* gas-phase dissociative electron attachment e⁻ + La(OEt)3 → La(OEt)2 + OEt⁻: ωB97M-V//ωB97X-D3(BJ) (remark: not checked against measurements) thermochemical threshold energy at 0 K 3.08 eV
* gas-phase dissociative ionization e⁻ + Nb(tBu)Cl4 → Nb(tBu)Cl3 + Cl⁺ + 2 e⁻: PBE0-D3(BJ)//ωB97X-D3(BJ) (remark: not checked against measurements) thermochemical threshold energy at 0 K 15.85 eV
* DD process e⁻ + Pt(CO)3(NC5H5) → Pt(CO)3⁻ + NC5H5⁺ + e⁻ in the gas phase, py: pyridine: PBE0-D3(BJ)//ωB97X-D3(BJ) (remark: not checked against measurements) thermochemical threshold energy at 0 K 7.87 eV
* electron-impact ion-pair formation from gas-phase SeH(NiPr2) yielding SeH⁻ and rearranged NiPr2⁺: B2GP-PLYP-D3(BJ)//ωB97X-D3(BJ) (remark: not checked against measurements) thermochemical threshold energy at 0 K 4.45 eV
* gas-phase dissociative electron attachment e⁻ + MnCp(CO)(OH2) → MnCp(OH2)⁻ (as loosely held pieces) + CO: ωB97M-V//ωB97X-D3(BJ) (remark: not checked against measurements; a ground state's spin is unsure) thermochemical threshold energy at 0 K -0.14 eV
* gas-phase dissociative electron attachment e⁻ + YH(tBu)2 → YH(tBu)⁻ (rearranged) + tBu: r2SCAN-D4//ωB97X-D3(BJ) (remark: not checked against measurements) thermochemical threshold energy at 0 K 1.64 eV
* gas-phase dissociative electron attachment e⁻ + P(NEtMe)2(OH) → P(NEtMe)(OH) + NEtMe⁻: PBE0-D3(BJ)//ωB97X-D3(BJ) (remark: not checked against measurements) thermochemical threshold energy at 0 K 2.40 eV
* gas-phase dissociative ionization e⁻ + InH(NMe2) → InH + NMe2⁺ (rearranged) + 2 e⁻: PBE0-D3(BJ)//ωB97X-D3(BJ) (remark: not checked against measurements) thermochemical threshold energy at 0 K 6.94 eV
* gas-phase dissociative ionization e⁻ + Co(CO)(NO)(py) → Co(CO)(py)⁺ + NO + 2 e⁻, py: pyridine: PBE0-D3(BJ)//ωB97X-D3(BJ) (remark: not checked against measurements; the double hybrid and the other functionals disagree) thermochemical threshold energy at 0 K 7.28 eV
* the gas-phase ion-pair formation e⁻ + Nb(O)H(OiPr)2 → Nb(O)H(OiPr)⁻ + OiPr⁺ (rearranged) + e⁻: r2SCAN-D4//ωB97X-D3(BJ) (remark: not checked against measurements; a ground state's spin is unsure) thermochemical threshold energy at 0 K 9.42 eV
* gas-phase dissociative ionization e⁻ + YH(OiPr)2 → Y(OiPr)2 + H⁺ + 2 e⁻: PBE0-D3(BJ)//ωB97X-D3(BJ) (remark: not checked against measurements) thermochemical threshold energy at 0 K 16.37 eV
* gas-phase dissociative ionization e⁻ + TeMe(OtBu) → Te(OtBu)⁺ + CH3 + 2 e⁻: PBE0-D3(BJ)//ωB97X-D3(BJ) (remark: not checked against measurements) thermochemical threshold energy at 0 K 10.09 eV
* gas-phase dissociative ionization e⁻ + Cu(nacnac)(N2) → Cu(N2) + nacnac⁺ (rearranged) + 2 e⁻, nacnac: N,N'-dimethyl-2,4-pentanediiminato: ωB97M-V//ωB97X-D3(BJ) (remark: not checked against measurements; a ligand is only loosely held, with no true bond) thermochemical threshold energy at 0 K 8.35 eV
* gas-phase dissociative electron attachment e⁻ + NiMe2(cod) → NiMe2⁻ + cod, cod: 1,5-cyclooctadiene: PBE0-D3(BJ)//ωB97X-D3(BJ) (remark: not checked against measurements) thermochemical threshold energy at 0 K -0.03 eV
* the gas-phase dissociative ionization e⁻ + Cr(CO)4(NCMe) → Cr(CO)4⁺ + MeCN + 2 e⁻, NCMe: acetonitrile: r2SCAN-D4//ωB97X-D3(BJ) (remark: not checked against measurements; a ground state's spin is unsure) thermochemical threshold energy at 0 K 9.22 eV
* gas-phase dissociative ionization e⁻ + Ge(dmae)2 → Ge(dmae)⁺ + dmae + 2 e⁻, dmae: 2-dimethylaminoethoxo: ωB97M-V//ωB97X-D3(BJ) (remark: not checked against measurements) thermochemical threshold energy at 0 K 9.38 eV
* gas-phase ion-pair formation e⁻ + Ti(OtBu)4 → Ti(OtBu)3⁺ + OtBu⁻ + e⁻: r2SCAN-D4//ωB97X-D3(BJ) (remark: not checked against measurements) thermochemical threshold energy at 0 K 8.52 eV
* gas-phase dissociative ionization e⁻ + ScCl2(NHtBu) → ScCl2⁺ + NHtBu + 2 e⁻: CCSD(T)//ωB97X-D3(BJ) (remark: not checked against measurements) thermochemical threshold energy at 0 K 11.53 eV
* gas-phase dissociative ionization e⁻ + CrCpF → CrF + Cp⁺ + 2 e⁻: PBE0-D3(BJ)//ωB97X-D3(BJ) (remark: not checked against measurements) thermochemical threshold energy at 0 K 11.33 eV
* gas-phase negative ion formation via e⁻ + TeCl(NiPr2) → Te(NiPr2) + Cl⁻: PBE0-D3(BJ)//ωB97X-D3(BJ) (remark: not checked against measurements) thermochemical threshold energy at 0 K -0.78 eV
* gas-phase dissociative electron attachment e⁻ + Mo(CO)5(SMe2) → Mo(CO)4(SMe2)⁻ + CO: PBE0-D3(BJ)//ωB97X-D3(BJ) (remark: not checked against measurements) thermochemical threshold energy at 0 K 0.34 eV
* NbF4⁺ channel of electron-impact ionization of gaseous Nb(CHMe2)F4, with loss of a neutral isopropyl radical and 2 e⁻ outgoing: PBE0-D3(BJ)//ωB97X-D3(BJ) (remark: not checked against measurements) thermochemical threshold energy at 0 K 10.21 eV
* gas-phase dissociative ionization e⁻ + NbF5(NHMe2) → NbF4(NHMe2) + F⁺ + 2 e⁻: r2SCAN-D4//ωB97X-D3(BJ) (remark: not checked against measurements) thermochemical threshold energy at 0 K 23.23 eV
* gas-phase dissociative electron attachment e⁻ + P(SiMe3)Cl2 → PCl2 + SiMe3⁻: r2SCAN-D4//ωB97X-D3(BJ) (remark: not checked against measurements) thermochemical threshold energy at 0 K 1.98 eV